Calculated properties

Ge(100)-(2×1) slab fully Cl-capped at the dimers, one Cl per dimer atom, etch step (*Ge)2(*GeCl)GeCl + HCl(g) → (*Ge)2GeCl2 + *GeHCl (HCl breaking the Ge-Ge dimer bond), surface area of 1.28 nm² per cell / rev-vdW-DF2//r²SCAN+rVV10 (remark: not checked against measurements) / E_ads of the reactant prior to reaction (more negative = stronger binding) -0.13 eV / reaction energy relative to the separated reactants 0.22 eV
a-SiO2 with 4.1 OH/nm², reaction O-H* + SiMe3(OMe) → O-SiMe2(OMe)* + CH4 (first ligand exchange), A = 1.45 nm² per surface cell / HSE06-D3(BJ)//r²SCAN+rVV10 (remark: not checked against measurements; one patch of a glass that a learned potential made; the reference surface relaxed to a lower form) / adsorption energy before reaction, E(adsorbed) − E(separated) -1.11 eV / energy of the separated products relative to the separated reactants -1.63 eV / reaction energy from separated reactants to separated products, best site found -2.10 eV / reaction energy excluding product desorption (separated reactants to adsorbed products) -1.91 eV / desorption energy E_des (gaseous product) 0.28 eV
H/Si(001)-(2×1), reaction SiHCl3(g) + H* → SiHCl2* + HCl(g) (exchange with a surface group; the two bonds swap partners) at a surface Ge atom next to Ge, A = 2.36 nm² per surface cell / RPBE//r²SCAN+rVV10 (remark: not checked against measurements) / adsorption energy before reaction, E(adsorbed) − E(separated) 0.24 eV / energy of the separated products relative to the separated reactants 0.80 eV / reaction energy excluding product desorption (separated reactants to adsorbed products) 1.15 eV / desorption energy E_des (gaseous product) -0.35 eV
otherwise H-covered 4H-SiC(000-1) with bilayer steps, reaction C3H8(g) → CH(CH3)2* + H* (dissociative adsorption; CH(CH3)2 goes to the Si atom and H to the C atom) at an atom of a step's edge and the lower terrace's nearest (bare Si and bare C), 2.62 nm² cell / r²SCAN+rVV10 (remark: not checked against measurements) / adsorption energy before reaction, E(adsorbed) − E(separated) -0.33 eV / reaction energy from separated reactants to product -2.57 eV
H/Si(001)-(2×1) with unrebonded SB-type steps, reaction Si3H8(g) + H* → SiH3* + Si2H6(g) (exchange with a surface group; the molecule's Si atom gives one of its own H atoms to the leaving group, and takes the surface's) at a surface Si atom at a step's edge, A = 4.73 nm² per surface cell / rev-vdW-DF2//r²SCAN+rVV10 (remark: not checked against measurements) / adsorption energy before reaction, E(adsorbed) − E(separated) -0.37 eV / energy of the separated products relative to the separated reactants -0.09 eV / reaction energy excluding product desorption (separated reactants to adsorbed products) -0.37 eV / desorption energy E_des (gaseous product) 0.28 eV
NH2/NH-terminated β-Si3N4(0001) (6.0 NH2 nm⁻², 6.0 NH nm⁻²), reaction N-H* + SiMe3(NC4H8) → N-SiMe3* + pyrrolidine (first ligand exchange), A = 1.50 nm² per surface cell / RPBE//r²SCAN+rVV10 (remark: not checked against measurements) / adsorption energy before reaction, E(adsorbed) − E(separated) 0.37 eV / energy of the separated products relative to the separated reactants 0.19 eV / reaction energy excluding product desorption (separated reactants to adsorbed products) 0.45 eV / desorption energy E_des (gaseous product) -0.26 eV
bare Rh(111), reaction H2O → OH* + H* (dissociative adsorption), 0.99 nm² cell / r²SCAN+rVV10 (remark: not checked against measurements; r2SCAN+rVV10's magnetism here may be an artefact) / adsorption energy before reaction, E(adsorbed) − E(separated) -0.63 eV / reaction energy from separated reactants to product -0.69 eV / energy of the product at the best site found, relative to the separated reactants -0.77 eV